Computed values

HSE06 run on ordered Mg0.5Zn0.5Se in P-4m2, Nb(Zn), ordered alloy finished: shortest Nb–Se bond length, q = +3 = 2.41 Å, magnitude of the Nb displacement from its lattice site for defect charge +3 = 0.01 Å, shortest Nb–Se bond length, q = +2 = 2.46 Å, magnitude of the Nb displacement from its lattice site for defect charge +2 = 0.01 Å, shortest Nb–Se bond length, q = +1 = 2.54 Å, magnitude of the Nb displacement from its lattice site for defect charge +1 = 0.01 Å